Computed values

RhCeSb (space group Pnma, No. 62)
functional: DFT (r2SCAN)
Ce 5d projected DOS at the Fermi level (states/eV per Ce atom): 0.40
Ce 4f projected DOS at the Fermi level (states/eV per Ce atom): 1.52
Rh 4d projected DOS at the Fermi level (states/eV per Rh atom): 0.52
Sb 5s projected DOS at the Fermi level (states/eV per Sb atom): 0.020
Sb 5p projected DOS at the Fermi level (states/eV per Sb atom): 0.37

Fe$_2$Ca$_2$Si$_2$C (space group C2/m, No. 12)
functional: DFT (r2SCAN)
enthalpy of formation: -0.32 eV per atom